Formula; Method; Remark; Result
Si on B's site beside a vacancy of N in free-standing monolayer h-BN; r2SCAN+rVV10; "a lower bound, as the guest's own compounds aren't counted; not checked against measurements"; "neutral defect formation energy (B-rich, Si from diamond-structure Si) 4.79 eV; neutral defect formation energy (N-rich, Si from diamond-structure Si) 4.79 eV"
gas-phase reaction AlMe2(OiPr) + HF → AlMe2F + iPrOH; PBE0-D3(BJ); -; "magnitude of the imaginary vibrational frequency at the first-order saddle point 60 cm^-1; transition-state F-H bond length (bond being broken) 0.958 Å; transition-state Al-O bond length (bond being broken) 1.735 Å; d_TS(O-H), forming bond 1.587 Å; d_TS(Al-F), forming bond 2.899 Å"